Simulation summary

Calculations on NdHg2 (P6/mmm) with DFT (r2SCAN) yield a colour CIELAB (L*) of 78, a colour CIELAB (a*) of 3, a colour CIELAB (b*) of 5 and a colour CIELAB (C*) of 6.
With DFT (r2SCAN), we obtain for V5Mo4Pd (P4/mmm) a colour CIELAB (L*) of 82, a colour CIELAB (a*) of 1, a colour CIELAB (b*) of 4 and a colour CIELAB (C*) of 4.
Calculations on Sr3Pt2P4 (C2/m) with DFT (r2SCAN) yield a colour CIELAB (L*) of 66, a colour CIELAB (a*) of -2, a colour CIELAB (b*) of -3 and a colour CIELAB (C*) of 4.
With DFT (r2SCAN), we obtain for CoSe5 (P2/m) a colour CIELAB (L*) of 77, a colour CIELAB (a*) of 1, a colour CIELAB (b*) of 0.00 and a colour CIELAB (C*) of 1.
Calculations on Y2TiRh4Ge3 (P-4m2) with DFT (r2SCAN) yield a colour CIELAB (L*) of 76, a colour CIELAB (a*) of 1, a colour CIELAB (b*) of 0.00 and a colour CIELAB (C*) of 1.
Calculations on Nb3Cr2Ru (P4/mmm) with DFT (r2SCAN) yield a colour CIELAB (L*) of 82, a colour CIELAB (a*) of -1, a colour CIELAB (b*) of 1 and a colour CIELAB (C*) of 2.
With DFT (r2SCAN), we obtain for Ru5Al4Sn (P4/mmm) a colour CIELAB (L*) of 65, a colour CIELAB (a*) of -3, a colour CIELAB (b*) of -12 and a colour CIELAB (C*) of 12.
With DFT (r2SCAN), we obtain for Ba2Au5Ga3 (P-4m2) a colour CIELAB (L*) of 82, a colour CIELAB (a*) of 2, a colour CIELAB (b*) of 5 and a colour CIELAB (C*) of 6.
Calculations on Zr8Cu3Zn (P4/mmm) with DFT (r2SCAN) yield a colour CIELAB (L*) of 80, a colour CIELAB (a*) of -1, a colour CIELAB (b*) of -3 and a colour CIELAB (C*) of 3.
Calculations on Ta6PtSn (Pm-3) with DFT (r2SCAN) yield a colour CIELAB (L*) of 84, a colour CIELAB (a*) of -1, a colour CIELAB (b*) of 7 and a colour CIELAB (C*) of 7.
Calculations on Li4PdCd (Cmcm) with DFT (r2SCAN) yield a colour CIELAB (L*) of 89, a colour CIELAB (a*) of 1, a colour CIELAB (b*) of 13 and a colour CIELAB (C*) of 13.
Calculations on TiTaN (P3m1) with DFT (r2SCAN) yield a colour CIELAB (L*) of 77, a colour CIELAB (a*) of -2, a colour CIELAB (b*) of 3 and a colour CIELAB (C*) of 3.
Calculations on Pd3Sn2Se2 (R-3m) with DFT (r2SCAN) yield a colour CIELAB (L*) of 77, a colour CIELAB (a*) of 3, a colour CIELAB (b*) of 3 and a colour CIELAB (C*) of 5.
Calculations on La3Ni2Ge4 (C2/m) with DFT (r2SCAN) yield a colour CIELAB (L*) of 71, a colour CIELAB (a*) of 0.00, a colour CIELAB (b*) of -2 and a colour CIELAB (C*) of 2.
With DFT (r2SCAN), we obtain for Nb3Se3S (P63/m) a colour CIELAB (L*) of 72, a colour CIELAB (a*) of -3, a colour CIELAB (b*) of 7 and a colour CIELAB (C*) of 8.
Calculations on La2Rh3Ge (R-3m) with DFT (r2SCAN) yield a colour CIELAB (L*) of 78, a colour CIELAB (a*) of 1, a colour CIELAB (b*) of 3 and a colour CIELAB (C*) of 3.